{"formula": "NaSr2LaSe4", "sg": "I4/mmm", "xc": "r2SCAN", "magnetization M [Bohr magnetons per atom]": 0.0}
{"formula": "LiScNiSi", "sg": "F-43m, cubic", "xc": "PBE", "magnetization M [Bohr magnetons per atom]": 0.0}
{"formula": "barium thorate", "sg": "R-3c, rhombohedral", "xc": "r2SCAN", "magnetization M [Bohr magnetons per atom]": 0.0}
{"formula": "Cs2PtI6", "sg": "Fm-3m", "xc": "HSEsol", "magnetization M [Bohr magnetons per atom]": 0.0}
{"formula": "NaAgI2", "sg": "I41/amd, tetragonal", "xc": "r2SCAN", "magnetization M [Bohr magnetons per atom]": 0.0}
{"formula": "lanthanum borate", "sg": "R-3c, rhombohedral", "xc": "PBE", "magnetization M [Bohr magnetons per atom]": 0.0}
{"formula": "Rb2Pt3Se4", "sg": "P6/mmm", "xc": "HSEsol", "magnetization M [Bohr magnetons per atom]": 0.0}
{"formula": "K2MnF6", "sg": "Fm-3m", "xc": "r2SCAN", "magnetization M [Bohr magnetons per atom]": 0.0}
{"formula": "Ni5O8", "sg": "R-3m, rhombohedral", "xc": "PBE+U", "magnetization M [Bohr magnetons per atom]": 0.0}
{"formula": "CsFeF4", "sg": "P4/mbm, tetragonal", "xc": "r2SCAN+rVV10", "magnetization M [Bohr magnetons per atom]": 0.0}
{"formula": "SbO2F", "sg": "Cmc21, orthorhombic", "xc": "r2SCAN+rVV10", "magnetization M [Bohr magnetons per atom]": 0.0}
{"formula": "KAu3S2", "sg": "P-3m1", "xc": "HSE06", "magnetization M [Bohr magnetons per atom]": 0.0}
{"formula": "Na2MnAsCl", "sg": "P4/nmm, tetragonal", "xc": "PBE", "magnetization M [Bohr magnetons per atom]": 0.0}
{"formula": "CuBe4Al", "sg": "F-43m, cubic", "xc": "r2SCAN", "magnetization M [Bohr magnetons per atom]": 0.0}
{"formula": "kalsilite (KAlSiO4)", "sg": "P63, hexagonal", "xc": "r2SCAN0", "magnetization M [Bohr magnetons per atom]": 0.0}
{"formula": "KNa(NO3)2", "sg": "Pc, monoclinic", "xc": "r2SCANh", "magnetization M [Bohr magnetons per atom]": 0.0}